Calculated properties

crystal	symmetry	system	expt.	theory	remark	ΔHf [eV atom⁻¹]
zirconium hafnium silicide ZrHf3Si8	Amm2	-	-	r²SCAN	-	-0.58
intermetallic TaRuAgAl	F-43m	-	-	PET-OMAD-S (machine-learned potential)	-	-0.11
indium gallium zinc oxide InGaZnO4	R3m	-	-	DFT-LDA	-	-1.89
K6CSe	P-6m2	-	-	GGA-PBEsol	-	0.27
SiTi	I-4m2	-	SiTi (Pnma): formation enthalpy -39.2 kcal/mol (298 K)	r²SCAN	doubtful: it includes the strain energy of another functional's geometry	-0.28
manganese aluminum carbide Mn3AlC	Pm-3m	ferromagnetically ordered	-	rSCAN	doubtful: it includes the strain energy of another functional's geometry	-0.13
19H-SiC	P3m1	-	SiC (cubic, beta, F-43m): formation enthalpy -65.3 kJ/mol (298.15 K)	GGA-PBE	doubtful: it includes the strain energy of another functional's geometry	-0.32
lithium silver germanide LiAg2Ge	Fm-3m	-	-	GGA-PBE	-	-0.17
Zn2Si2Se3Te3	Cm	-	-	RPBE+D3	doubtful: it includes the strain energy of another functional's geometry	-0.15
titanium tantalum aluminum carbide TiTaAlC	P-6m2	-	-	GGA-PBEsol	-	-0.71
niobium tantalum carbide NbTaC2	P4/mmm	-	-	GGA-PBE	-	-0.65
cesium lead cadmium bromide Cs2PbCdBr6	Pmm2	-	-	r2SCAN+rVV10	doubtful	-1.65
intermetallic PbSn	R-3m	-	-	PW91	doubtful: it includes the strain energy of another functional's geometry	0.05
iron copper boride FeCuB	Fdd2	-	-	GGA-PBE	-	-0.01
potassium lithium niobium oxide KLiNb2O6	R3	-	-	MACE-MPA-0 (machine-learned potential)	-	-2.58
HfRuMoN3	I4mm	-	-	MACE-MPA-0 (machine-learned potential)	doubtful: it relaxed to a cell whose proportions differ from the given one's by over 8%	-0.60
Hg2STe	P-4m2	-	-	GGA-PBEsol	-	-0.14
perovskite MgGeO3	Pnma	-	MgGeO3 (phase not stated): formation enthalpy -1208.3 kJ/mol, or -2.5046 eV/atom (298 K)	SevenNet-l3i5 (machine-learned potential)	-	-2.03
TaMoN2	Pmm2	-	-	GGA-PBE	-	-0.75
SiO2	I41/amd	-	SiO2 (phase not stated): formation enthalpy -910.9 kJ/mol (298 K)	DFT-LDA	doubtful: it includes the strain energy of another functional's geometry	-3.22
AsNbO4	P-1	-	-	r2SCAN+D3(BJ)-ATM	-	-2.20
calcium cadmium copper sulfide Ca2CdCuS4	P4/mmm	-	-	DFT-LDA	-	-1.24
scandium calcium hafnium oxide Sc2CaHfO6	R3	-	-	SevenNet-l3i5 (machine-learned potential)	-	-3.44
InSc4BN6	P3m1	-	-	MACE-MPA-0 (machine-learned potential)	-	-1.06